Formula & Symmetry & Theory & Formation energy from the elements [eV per atom] \\
\hline
ScRhZn & I4mm & r²SCAN & -0.70 \\